- α-cristobalite SiO2(101) with 4.9 single silanols per nm², N atom (in C8H22HfN3; bonded to 2 C and Hf; one of 2 alike) of the adsorbed product of the step O-Hf(NEt2)3* + NH3 → O-Hf(NH2)(NEt2)2* + HNEt2 (earlier: Hf(NEt2)4 binds at O-H and loses NEt2 as HNEt2), coverage 0.61 per nm²: HSE06 ΔSCF on r2SCAN+rVV10 geometries (remark: not checked against measurements; the product may have lower forms) core-level N 1s binding-energy shift (relative to N bonded to 2 C and Hf in gaseous Hf(NEt2)4) 0.22 eV